Simulation summary

Formula	Symmetry	Functional	r2SCAN electronic dielectric constant
CrO$_5$Ti	P4/n	r2SCAN	5.25